DFT results

- amorphous HfO2 with 6.7 OH per 100 Å² of surface, reaction Hf(NMe2)4 → HfC8H24N4(H)* (in which the surface's O-H bond parts, with what it took from the surface in brackets; Hf(NMe2)4 = tetrakis(dimethylamido)hafnium) at a full inhibitor layer of hexanethiol (bound by HexSH + OH* → C6H13S* + H2O; 4.2 per nm²), less one molecule per cell,, 1.19 nm² cell, gas at 10 Pa: transition-state theory on rev-vdW-DF2//r²SCAN+rVV10 (remark: not checked against measurements; from a constrained structure, not a true saddle; one patch of a glass that a learned potential made; the reference layer relaxed to a lower form; the top may be a constrained point on the way into the layer; with estimated vibrations) log10(k/s⁻¹) from the adsorbed state at 250 °C 7.2, base-10 logarithm of the reverse rate coefficient in s⁻¹ at 250 °C 12.0